Calculated properties

α-Al2O3 (R-3c), Li on Al's site, net spin 1 μB at charge +1 and 0 μB at charge 0; hybrid DFT (HSE06) (remark: from an extrapolated curve; such values missed their lab check); relaxation energy in charge state +1, from the equilibrium geometry of charge state 0 1.22 eV; S_HR in charge state +1, from the geometry of charge state 0 18
a-InGaZnO (In:Ga:Zn = 3:1:2), In atom (bonded to 5 O and 1 H; to 6 O without the defect; 2.28 Å from the defect) at an O vacancy holding two H (charge +2; as one H on metal and a hydroxyl; the missing O was bonded to 4 In; nearest metals In at 2.1 Å, In at 2.3 Å, In at 2.3 Å, In at 2.6 Å and Ga at 3.5 Å); DFT (r2SCAN) (remark: such values missed their lab check, which had only other elements; a learned potential made the glass); ¹¹⁵In nuclear quadrupole coupling constant (C_Q) -147 MHz; electric field gradient asymmetry parameter 0.87
reaction Ir(EtCp)(chd)* → Ir(cyclo[C(CHCH3)CHCHCHCH])(chd)* + H* on Ir(211) precovered with 1.6 (EtCp) per nm², 1.82 nm² cell, chd: 1,3-cyclohexadiene; RPBE//rev-vdW-DF2 (remark: it binds differently on the clean surface; the clean surface's value is doubtful); transition-state destabilization relative to the clean surface, both energies referenced to the gas (positive = less stable) 4.02 eV
reaction of the NH2O⁻ anion with Si(OH)3–GeH3 (model compound for SiGe) that cleaves the Si–Ge linkage in water, 1 M etchant, 3 more waters treated explicitly, associative channel; PBE0-D3(BJ)/SMD//B3LYP-D4 (remark: this method missed its lab check; the change with temperature is unreliable; ωB97M-V's barriers for Ge and SiGe are far above those from measured etch rates); log10 of the per-bond transition state theory rate in s⁻¹ at 80 °C in 1 M etchant 5.7
a-InGaZnO (In:Ga:Zn = 1:4:1), Ga atom (bonded to 4 O; 2.29 Å from the defect) at interstitial H (charge +1; as a hydroxyl; nearest metals Ga at 2.3 Å, Ga at 2.4 Å, Zn at 2.5 Å, Zn at 2.6 Å and Ga at 3.1 Å); DFT (r2SCAN) (remark: not checked against measurements; a learned potential made the glass; without the cell's charged background, about 0.2 eV higher per unit of positive charge; with the core hole its sign may differ); Ga 1s binding energy shift in the initial-state approximation, relative to the Ga mean in the pristine film 0.38 eV; initial-state ΔBE(Ga 1s) vs. the same atom without the defect 0.40 eV
HfO2 (Pca2_1), F dopant on an O site complexed with a La dopant on a Hf site, charge -1, spin 1/2, on the O site with 3 Hf at a mean 2.10 Å, about C1 symmetry, nucleus: Hf with 7 O at 2.03 to 2.26 Å, 5.74 Å from the atom with the most spin; hybrid DFT (HSE06) (remark: this charge is never the stable one; the electron may be partly the host's own); spin density integrated over the atom's Voronoi cell 0.004 electrons; integrated d spin density inside the atomic PAW sphere 0.003 electrons
monoclinic ZrO2 (P2_1/c), Pt dopant on a Zr site, charge -1, spin 1/2, about C1 symmetry, nucleus: Pt with 6 O at 1.98 to 2.29 Å, part of the defect and with the most spin; hybrid DFT (HSE06) (remark: transition-metal guests' couplings missed their lab check; this charge is never the stable one; much of the isotropic part may be the PAW potential's error; the orbital term is left out, and may be large); ¹⁹⁵Pt isotropic hyperfine constant 332 MHz
amorphous gallium zinc oxide with an atomic Ga:Zn ratio of 5:1, Zn atom (bonded to 4 O at 1.89 to 2.08 Å), defect-free, melt-quenched sample 8; DFT (r2SCAN) (remark: such values missed their lab check; a learned potential made the glass); ⁶⁷Zn NMR quadrupolar coupling parameter C_Q -26.3 MHz; electric field gradient asymmetry parameter 0.60
gaseous CF3CH2OCF2CHF2, name: 1,1,2,2-tetrafluoroethyl 2,2,2-trifluoroethyl ether; G0W0@ωB97X-D3(BJ)//ωB97X-D3(BJ); binding energy of occupied level 7 counted down from the HOMO, degenerate levels counted once 16.3 eV; binding energy of occupied level 8 counted down from the HOMO, degenerate levels counted once 17.1 eV; binding energy of occupied level 9 counted down from the HOMO, degenerate levels counted once 17.4 eV; binding energy of occupied level 10 counted down from the HOMO, degenerate levels counted once 17.7 eV; binding energy of occupied level 11 counted down from the HOMO, degenerate levels counted once 19.3 eV; binding energy of occupied level 12 counted down from the HOMO, degenerate levels counted once 19.5 eV
amorphous In-Ga-Zn oxide (In:Ga:Zn = 10:1:1), H atom (neighbours Ga at 1.66 Å (which has 4 O), In at 2.10 Å (5 O); nearest O at 2.65 and 2.70 Å) at an O vacancy holding two H (charge +2; as one H on metal and a hydroxyl; the missing O was bonded to 3 In and 1 Ga; nearest metals Ga at 1.8 Å, In at 2.2 Å, In at 2.5 Å, In at 2.8 Å and In at 3.6 Å); LAK on r²SCAN geometries (remark: such values missed their lab check, which had only other elements; a learned potential made the glass; includes a lasting rearrangement of the glass); C_Q (e²qQ/h) of ²H 0.068 MHz; electric field gradient asymmetry parameter 0.13
c(4×4)β reconstruction of clean AlAs(001), reaction GaCl3(g) → GaCl2* + Cl* (dissociative adsorption) at the two atoms of one dimer (bare As and bare As), middle dimer in the block, 1.28 nm² in-plane cell; r²SCAN+rVV10 (remark: its k-points omit Γ, so the gap may be too wide); ε_HOMO of the starting slab relative to the vacuum level -5.33 eV; E_LUMO of the slab vs. vacuum (before the step) -4.15 eV
β-Si3N4(0001) with 6.0 NH2 and 6.0 NH per nm², reaction N-Si(NCO)3* + NH3 → N-Si(NCO)2(NH2)* + HNCO (co-reactant's ligand exchange; following N-H* + Si(NCO)4 → N-Si(NCO)3* + HNCO; the grafted Si is bonded to one NH of the surface), 1.50 nm² cell; rev-vdW-DF2//r²SCAN+rVV10 (remark: not checked against measurements; other bonds change too); final-state energy with the by-product desorbed, referenced to the isolated reactants 0.35 eV
bare Ge(100) slab with p(2×2) dimer buckling, O atom (bonded to O, and to Ge of the surface; one of 2 alike) of intact adsorbed O2, adsorption density 0.78 nm⁻²; PBEsol ΔSCF on r²SCAN+rVV10 geometries (remark: not checked against measurements; at best metastable, as a reacted form is lower; less sure, as electrons probably drifted into a level that the hole pulls down); O 1s BE shift from O with 2 bonded H neighbors in H2O vapor -4.01 eV
substitutional Sb on the Ru site in amorphous Ru72B28, site-averaged; DFT (r2SCAN) (remark: a learned potential made the glass); Bader charge of Sb 0.54 e; Sb Bader volume 15.6 Å3; magnetic moment per Sb atom 0 μ_B; shortest Sb–X distance (X = any atom) 2.52 Å
a-InGaZnO (In:Ga:Zn = 2:1:3), In atom (bonded to 4 O; to 5 O without the defect; 2.39 Å from the defect) at an O vacancy (charge +2; the missing O was bonded to 3 In and 1 Zn; nearest metals Zn at 2.1 Å, In at 2.2 Å, In at 2.4 Å, In at 2.6 Å and In at 3.5 Å); HSE06 on r²SCAN geometries (remark: such values missed their lab check, which had only other elements; a learned potential made the glass; includes a lasting rearrangement of the glass); ¹¹⁵In nuclear quadrupole coupling constant (C_Q) 226 MHz
bare Pt(111), ordered monolayer of the alkyne C14H26 (R-C≡CH → RCC* + ½ H2, R = dodecyl), 5 molecules per nm², 1 per cell; rev-vdW-DF2 (remark: not checked against measurements); grafting energy per molecule from the vapour onto the ungrafted surface (favourable when negative) -2.14 eV; area-normalised energy of reaction between the uncoated substrate and the vapour (negative when exothermic) -10.7 eV/nm²; work function Φ of the uncoated substrate 5.98 eV
bare (10-10) face of GaN, surface Ga atom (bonded to 3 N, and to Cl of the adsorbate; level with the adsorbate-free surface's top heavy atom; one of 2 alike) beside intact adsorbed ZrCl4, adsorption density 1.01 nm⁻²; r²SCAN+rVV10; min. Ga-N bond distance 1.83 Å; longest Ga–N bond 1.95 Å; distance from surface Ga to the bonded Cl atom of the adsorbate 2.42 Å
inward hopping of N atoms at the Ti5Si3(0001) surface with Si/Ti termination, N coverage 4.2 nm⁻² (2 per cell), least strongly bound atom, lowest-energy adsorption site → lowest-energy subsurface site (depth ≤ 2.15 Å), others stay on the surface; BEEF-vdW on rescaled rev-vdW-DF2 geometries (remark: not checked against measurements; metastable, as a structure with one of the layer's atoms under the surface lies lower; a whole plane shifted sideways, so it may depend on the slab's size; a lower route may have been missed; not the effective barrier, as the route passes a lower minimum that would trap the atom); transition-state energy relative to the initial state, excluding zero-point energy 0.76 eV
OH-terminated α-quartz SiO2(0001) with 9.7 OH nm⁻² as geminal silanols, surface O atom (bonded to H and Si, and to Al of the adsorbate; donating an H bond to O; level with the adsorbate-free surface's top heavy atom) beside the adsorbed product of the step O-H* + AlMe3 → O-AlMe2* + CH4, adsorption density 0.70 nm⁻²; HSE06 ΔSCF on r²SCAN+rVV10 geometries (remark: its lab check passed, but had no case like this; the product may have lower forms); O 1s core-level binding energy (CLBE, from the surface's pre-adsorption vacuum level, aligned to one measured peak) 539.32 eV; O 1s core-level shift with respect to the substrate line 1.34 eV
amorphous indium zinc oxide with an atomic In:Zn ratio of 1:5, O atom (bonded to 3 In and 1 Zn at 2.05 to 2.29 Å), defect-free, melt-quenched sample 5; DFT (r2SCAN) (remark: such values missed their lab check; a learned potential made the glass); C_Q(¹⁷O) 2.30 MHz; electric field gradient asymmetry parameter 0.81
Cu (Fm-3m), randomly distributed substitutional Mg on Cu sites, 5.8 for every 100 atomic sites of the perfect crystal; DFT-PBEsol; N(E_F) 0.29 states/(eV atom)
bare Au(111), Mo atom (in ClMoO2; bonded to 2 O and Cl, and to 3 Au of the surface) of the adsorbed product of the step MoO2Cl2 → MoO2Cl* + Cl*, coverage 0.86 per nm²; PBEsol ΔSCF on r²SCAN+rVV10 geometries (remark: not checked against measurements; the real surface's full reconstruction is left out; the product may have lower forms; less sure for a transition metal in a compound); Mo 3d5/2 CLS (reference: Mo bonded to 2 O and 2 Cl in MoO2Cl2 gas, adsorbate-free surface WF added) -4.13 eV
In2O3 (amorphous), In atom (bonded to 6 O; 2.68 Å from the defect) at interstitial H (charge +1; as a hydroxyl; nearest metals In at 2.4 Å, In at 2.6 Å, In at 2.7 Å, In at 2.9 Å and In at 3.0 Å); DFT (r2SCAN) (remark: not checked against measurements; a learned potential made the glass; without the cell's charged background, about 0.2 eV higher per unit of positive charge; with the core hole its sign may differ); In 1s binding energy shift in the initial-state approximation, relative to the In mean in the pristine film 0.00 eV; initial-state ΔBE(In 1s) vs. the same atom without the defect 0.22 eV
bare (001) face of beta-phase Mo2N, etch step *NH + HCl(g) → Cl (on 2 Mo) + *NH-H (HCl splitting its H-Cl bond; once the site has reacted with 1 HCl), periodic surface cell, 1.44 nm² in area; RPBE//r²SCAN+rVV10 (remark: not checked against measurements; a barrierless path may exist; a higher saddle may lie on the way; a lower path may exist; its electronic state is in doubt; r2SCAN+rVV10's magnetism here may be an artefact; the saddle covers only a later part of the step; the surface is metastable, as it has a lower form); ΔE‡ relative to the initial state 1.37 eV; E_TS − E_separated reactants -0.24 eV
a-InGaZnO (In:Ga:Zn = 3:1:1), O atom (bonded to 3 In; 2.79 Å from the defect) at an O vacancy holding one H (charge -1; as H on metal; the missing O was bonded to 2 In, 1 Ga and 1 Zn; nearest metals Zn at 2.0 Å, Ga at 2.1 Å, In at 2.3 Å, In at 2.5 Å and In at 3.2 Å); DFT (r2SCAN) (remark: such values missed their lab check; a learned potential made the glass; it may ionize in a larger cell; metals trap two of the electrons, and in HSE06 such forms are almost never as stable as charge +1); C_Q(¹⁷O) 5.56 MHz; electric field gradient asymmetry parameter 0.66
A-type La2O3, Si dopant on a La site complexed with an O vacancy, charge +2, spin 1/2, on the O site with 6 La at a mean 2.73 Å, about Cs symmetry, nucleus: La with 6 O at 2.35 to 2.71 Å, with the most spin; r²SCAN on HSE06 geometries (remark: the isotropic part lacks core polarization); ¹³⁹La isotropic hyperfine coupling constant 281 MHz; anisotropic ¹³⁹La hyperfine coupling constant b (A∥ = a + 2b) 32.0 MHz
the aqueous cleavage of the Ge-O bond of Ge(OH)3-OGe(OH)3 (a cluster model of GeO2) by acid hydrolysis with H3O⁺, 1 further explicit water, etchant at 1 mol/L, associative path; ωB97M-V/C-PCM//B3LYP-D4 (remark: this method missed its lab check; with so few waters the separated reactants lie too high, so the etchant seems too reactive); Gibbs free energy of the reactant complex relative to the separated reactants at 25 °C 30.3 kJ mol⁻¹; free energy of the Ge–O bond-forming transition state TS1 relative to the isolated reactants at 25 °C 24.8 kJ mol⁻¹; G_rel of the 1st intermediate (adduct, T = 25 °C, referenced to separated reactants) 25.0 kJ mol⁻¹; ΔG(separated reactants → TS2) at 25 °C (H transfer) 42.4 kJ mol⁻¹; second-intermediate free energy referenced to the free reactants (adduct, 25 °C) 34.6 kJ mol⁻¹; G(TS3, Ge-O breaking + H transfer) − G(separated reactants) at 25 °C 49.1 kJ mol⁻¹
Hf (P6_3/mmc), Mn diffusion via vacancies, Hf-site substitutional–vacancy pair, vacancy also on the Hf site; optB86b-vdW on r²SCAN geometries (remark: the same calculation in r2SCAN missed its lab check on differences between solutes); diffusion activation energy at the equilibrium vacancy concentration 3.20 eV; Q at fixed vacancy concentration 0.88 eV
Ga2O3(010) (β phase) with a fluorinated surface of 2.9 terminal and 8.7 bridging F per square nanometre, etch step *GaF2 + HCl(g) → *GaF2-Cl + H (on 1 O) (HCl splitting its H-Cl bond), at a site with one Ga that starts bonded to F at 1.75, F at 1.99, O at 1.87, O at 1.87 and O at 2.05 Å, 1.37 nm² cell; r²SCAN+rVV10 (remark: the surface is metastable, as it has a lower form); position of the slab's highest filled level prior to reaction, with the vacuum level set to zero -8.95 eV; energy of the lowest unoccupied state of the initial slab, referenced to vacuum -5.68 eV; outward dipole moment of the cell at the TS relative to the unreacted surface 0.07 e Å
Ga7AlAs8 (F-43m), interstitial Mg, an ordered alloy; DFT (r2SCAN); magnesium Bader net charge at a total defect charge of +2 1.64 e
vacancy on the Si site near the interface of the HfO2/SiO2 layers on Si(001), site coordinated to 4 Si in the Si layer, 1.7 Å below its upper (001) interface with SiO2 (interface 1); TASK (remark: one site in one model; a nearby site is lower; a lower state of another sort isn't counted; the defect moves or rebonds away from this site; includes a wider rearrangement of the stack; the same calculation in HSE06 missed its lab check); ε(+1/0) − E_VBM, Si 0.08 eV
amorphous gallium zinc oxide with an atomic Ga:Zn ratio of 1:1, O atom (bonded to 3 Ga; 2.95 Å from the defect) at an O vacancy (charge +2; the missing O was bonded to 2 Ga and 1 Zn; nearest metals Ga at 1.9 Å, Zn at 2.0 Å, Ga at 2.7 Å, Ga at 3.3 Å and Zn at 3.4 Å); DFT (r2SCAN) (remark: not checked against measurements; a learned potential made the glass; without the cell's charged background, about 0.2 eV higher per unit of positive charge; with the core hole its sign may differ); O 1s binding energy shift in the initial-state approximation, relative to the O mean in the pristine film 0.89 eV; initial-state ΔBE(O 1s) vs. the same atom without the defect 0.26 eV